an optimally tuned hybrid (PBE-based, with a spin-orbit correction) predicts that As4 Cl1 Cs1 O6 (P6/mmm, No. 191) has a calculated excess of the least direct gap over the band gap, by the optimally tuned hybrid of 0.21 eV.

an optimally tuned hybrid (PBE-based, with a spin-orbit correction) predicts that S2 Sc1 Tl1 (P63/mmc, No. 194) has a calculated excess of the least direct gap over the band gap, by the optimally tuned hybrid of 1.36 eV.

an optimally tuned hybrid (PBE-based, with a spin-orbit correction) gives K4 Mo1 O8 S1 (F222, No. 22) a calculated excess of the least direct gap over the band gap, by the optimally tuned hybrid of 0.04 eV.

an optimally tuned hybrid (PBE-based, with a spin-orbit correction) gives Cu1 Rb2 S4 Ta1 (C2, No. 5) a calculated excess of the least direct gap over the band gap, by the optimally tuned hybrid of 0.21 eV.

an optimally tuned hybrid (PBE-based, with a spin-orbit correction) predicts that Al1 Cd1 Ge1 N3 (Cc, No. 9) has a calculated excess of the least direct gap over the band gap, by the optimally tuned hybrid of 0.41 eV.

an optimally tuned hybrid (PBE-based, with a spin-orbit correction) predicts that Ba1 Po1 (F-43m, No. 216) has a calculated excess of the least direct gap over the band gap, by the optimally tuned hybrid of 0.46 eV.

an optimally tuned hybrid (PBE-based, with a spin-orbit correction) predicts that Cl6 K2 Li1 Rh1 (Fm-3m, No. 225) has a calculated excess of the least direct gap over the band gap, by the optimally tuned hybrid of 0.00 eV.

an optimally tuned hybrid (PBE-based, with a spin-orbit correction) predicts that MgZn3Te4 (I-42m) has a calculated excess of the least direct gap over the band gap, by the optimally tuned hybrid of 0.00 eV.

an optimally tuned hybrid (PBE-based, from PBEsol's permittivity) predicts that A-Nd2O3 (permittivity: PBEsol) (remark: 4f levels left out) has a calculated excess of the least direct gap over the band gap, by the optimally tuned hybrid of 0.35 eV, a tuned share of exact exchange at short range of 23.6 % and a spread of the Wannier function that it's tuned on of 1.37 Å².

an optimally tuned hybrid (PBE-based, with a spin-orbit correction) predicts that chalcopyrite LiAlTe2 has a calculated excess of the least direct gap over the band gap, by the optimally tuned hybrid of 0.00 eV.

an optimally tuned hybrid (PBE-based) gives Ca1 O2 (Pa-3, No. 205) a calculated excess of the least direct gap over the band gap, by the optimally tuned hybrid of 0.00 eV, a tuned share of exact exchange at short range of 39.3 % and a spread of the Wannier function that it's tuned on of 1.74 Å².

an optimally tuned hybrid (PBE-based, with a spin-orbit correction) gives Cu1 Lu1 S2 (P3m1, No. 156) a calculated excess of the least direct gap over the band gap, by the optimally tuned hybrid of 0.75 eV.

an optimally tuned hybrid (PBE-based, with a spin-orbit correction) predicts that chalcopyrite ZnSnP2 has a calculated excess of the least direct gap over the band gap, by the optimally tuned hybrid of 0.00 eV.

an optimally tuned hybrid (PBE-based, with a spin-orbit correction) predicts that Pt2SeBr2 (I-4m2) has a calculated excess of the least direct gap over the band gap, by the optimally tuned hybrid of 0.38 eV.

an optimally tuned hybrid (PBE-based, with a spin-orbit correction) gives Be2H(NH2)Br2 (C2) a calculated excess of the least direct gap over the band gap, by the optimally tuned hybrid of 0.27 eV.

an optimally tuned hybrid (PBE-based, with a spin-orbit correction) gives ZnZr(BO3)2 (R-3) a calculated excess of the least direct gap over the band gap, by the optimally tuned hybrid of 0.00 eV.